DFT results

Calculations on wurtzite AlN alloyed with B and Lu at 4.17% and 4.17% of the cation sites, respectively (fully relaxed, one Al44B2Lu2N48 SQS, uniform switching through the layered hexagonal (P6_3/mmc) structure) with r2SCAN+rVV10 (remark: not checked against measurements) yield a switching barrier of 252.7 meV per formula unit, an energy of the reversed state relative to the start, with the dopants left in place of -4.0 meV per formula unit and a spontaneous polarization (half the charge switched along c) of 134.6 μC/cm².
Calculations on Be-doped wurtzite ZnO with Be on 8.33% of cation sites ((0001) epitaxial film, biaxial strain of 0%, alloy modelled by one Zn44Be4O48 SQS, spatially uniform P reversal passing through hexagonal BN-like layers) with DFT-PBEsol (remark: not checked against measurements) yield a switching barrier of 240.3 meV per formula unit, an energy of the reversed state relative to the start, with the dopants left in place of 0.0 meV per formula unit and a spontaneous polarization (half the charge switched along c) of 88.1 μC/cm².